Simulation summary

| Formula | Space group | Case | Method | Result |
|---|---|---|---|---|
| Fe₁₄CoNi | Cmmm | under biaxial strain of -1% in the (001) plane | EAM (force field) | E_strain 2.512 meV/atom; average in-plane stress (σxx + σyy)/2 (tensile > 0) -3.528 GPa |
| PtAgCu₂ | P2 | - | PBEsol | V/N 13.7 Å3/atom |
| ZrMoN2 | P-6m2 | +3% biaxial strain in the (0001) plane | LDA | V/N 11.2 Å3/atom |
| W₂SSe₂Te | P3m1 | P3m1 site ordering, fraction of unlike pairs = 10% | r2SCAN+D3(BJ) | V/N 21.0 Å3/atom |